Calculated properties

orthorhombic yttrium tungstate
functional: DD-r2SCANH with spin-orbit coupling
DD-r2SCANH minimum direct gap minus fundamental gap: 0.06 eV

W₃Ta₂Si₁₀ (space group C2/m)
functional: DFT (r2SCAN)
formation energy: -0.33 eV per atom

Zr₄O₇F (space group P-43m)
functional: G0W0@r2SCAN
band narrowing at EF from r2SCAN to G0W0: 4 %
occupied bandwidth from G₀W₀ on top of r²SCAN: 0.37 eV
quasiparticle residue ZF at the Fermi surface in G₀W₀ starting from r2SCAN: 0.50

VGe (space group Pnma)
functional: DFT (r2SCAN)
formation energy: -0.19 eV per atom

bismuth oxide (space group Fd-3m)
functional: DD-RSH-CAM with spin-orbit coupling
calculated difference between the lowest direct and fundamental band gaps (E_dir − Eg) in DD-RSH-CAM: 0.12 eV

W₈Pr₄Si₈C₃ (space group P4/mmm)
functional: DFT (r2SCAN)
formation energy: -0.38 eV per atom

Ta₂CN (space group P4/mmm)
functional: DFT (r2SCAN)
shear elastic modulus: 189 GPa
modulus of elasticity in tension: 481 GPa

SrFe2O4 (space group Pnma)
functional: r2SCAN+U
incompressibility: 170 GPa